First-principles data

formula, case, theory, remark, electric quadrupole coupling constant C_Q of the O-17 nucleus [MHz]
amorphous InGaZnO4 with a low mass density of 5.24 g cm⁻³, "O atom (bonded to 3 In and 1 Ga at 2.06 to 2.30 Å), defect-free, quenched sample 5", r2SCAN with semicore states, such values missed their lab check; a learned potential made the glass, 2.52